| Formula | Space group | System | Method | Remark | Substitution energy [eV] |
|---|---|---|---|---|---|
| tetragonal BaLi$_{2}$CsBr$_{5}$ | P4/mmm, no. 123 | rubidium replacing barium, substitution level 1/4 | HSE06 | doubtful: it includes the strain energy of another functional's geometry | 4.9 |
| RbSn2Br5 | Fmmm | Na substituting for Rb, 1 in 4 | r2SCAN | - | 1.0 |
| trigonal Ni$_{12}$Zr$_{2}$Si$_{7}$ | P-3, no. 147 | gallium replacing silicon (6-fold site), substitution level 1/14 | r2SCAN+rVV10 | - | 0.3 |
| monoclinic SnHgAg$_{2}$Se$_{2}$Te$_{2}$ | C2, no. 5 | cadmium replacing silver, substitution level 1/8 | r2SCAN+SOC | doubtful: it includes the strain energy of another functional's geometry | -0.5 |
| monoclinic PdTa$_{2}$S$_{6}$ | C2/m, no. 12 | ruthenium replacing tantalum, substitution level 1/6 | r2SCAN+D3(BJ)+SOC | - | 3.5 |
| Rb2SrSn2Se4 | C2/m | I substituting for Se (7-fold site), 1 in 12 | HSE06 | - | 0.7 |
| trigonal GaGeSb | P-3m1, no. 164 | arsenic replacing germanium, substitution level 1/8 | PET-OMat-S (machine-learned potential) | - | 0.3 |
| rhombohedral Rh$_{3}$Y$_{2}$Ge | R-3m, no. 166 | calcium replacing yttrium, substitution level 1/8 | WC | doubtful: it includes the strain energy of another functional's geometry | 0.6 |
| Cu3V2O8 | P21/c | Ru substituting for V, 1 in 4 | r2SCAN | not the ground state; doubtful | 6.3 |
| orthorhombic ordered CsCl$_{0.75}$Br$_{0.25}$ | Cmmm, no. 65 | iodine replacing chlorine (site 2 of 2), substitution level 1/12 | HSE06 | - | 0.8 |
| monoclinic ordered In$_{0.5}$Al$_{0.5}$P | Pm, no. 6 | selenium replacing phosphorus (site 1 of 6), substitution level 1/12 | PBEsol | - | 0.4 |
| tetragonal BiZn$_{3}$Pd$_{12}$ | P4/mmm, no. 123 | copper replacing zinc (site 2 of 2), substitution level 1/6 | PBEsol | - | 1.1 |
| trigonal AgTi$_{3}$S$_{6}$ | P-31c, no. 163 | selenium replacing sulfur, substitution level 1/24 | r2SCAN+SOC | doubtful: it includes the strain energy of another functional's geometry | 0.4 |
| Hg5SSeTe3 | Cm | As-on-Te substitution (As_Te) (site 3 of 3), 1/9 substitution | PET-OMat-S (machine-learned potential) | - | 0.8 |
| Al9 Mo1 Ti1 W1 | Fmm2 | Zn_Al (next to 8 Al, 1 Mo, 1 Ti and 2 W), 1/27 substitution | HSE06 | - | -0.1 |
| paraguanajuatite (dibismuth triselenide) | - | beryllium replacing bismuth, substitution level 1/14 | PBEsol+D3(BJ) | doubtful: it includes the strain energy of another functional's geometry | 0.9 |